r2SCAN meta-GGA run on amorphous indium gallium zinc oxide with an atomic ratio of In:Ga:Zn = 3:2:1, In atom (bonded to 6 O at 2.08 to 2.53 Å), pristine structure from quench run 7 (remark: such values missed their lab check, which had only other elements; a learned potential made the glass) finished: ¹¹⁵In NQCC (C_Q) = 229 MHz, electric field gradient asymmetry parameter = 0.84
DFT-LDA run on anatase TiO2 with 2 Sc for Ti and 2 interstitial H in 8 formula units, lowest arrangement found, stress-free, space group P-1, the ideal anatase cell's axes a ≤ b (remark: the same calculation in r2SCAN+rVV10 missed its lab check) finished: ratio of the soft-mode dielectric strength to the ionic permittivity along c = 0.29
r2SCAN+rVV10 run on bilayer of WSiGeN4 (N-Si-N-W-N-Ge-N from the bottom) on MoSi2N4 in AbBcBbA BcCaCcB stacking, stacking sequence read from the bottom up, capital letters denote anions, lattice-matched by strain (remark: not checked against measurements) finished: VBM at Γ relative to the vacuum level above = -5.680 eV, wavefunction weight on layer 1 from the bottom at the valence band edge Ev = 13 %, wavefunction weight on layer 2 from the bottom at the valence band edge Ev = 87 %, EC(K) − E_vac,top = -4.091 eV, contribution of layer 1 from the bottom to the conduction band minimum = 100 %, contribution of layer 2 from the bottom to the conduction band minimum = 0.00 %
PBEsol ΔSCF on r2SCAN+rVV10 geometries run on clean Pt(111), Ti atom (in Cl3Ti; bonded to 3 Cl, and to 3 Pt of the surface) of the adsorbed product of the step TiCl4 → TiCl3* + Cl*, θ = 0.94 nm⁻² (remark: its lab check passed, but had no case like this; the program warned about the relaxation's electronic state; its calibration, in a metal, may not carry over; the product may have lower forms; less sure for a transition metal in a compound) finished: Ti 2p3/2 binding energy (referenced to the Fermi level, calibrated to one measured line) = 455.34 eV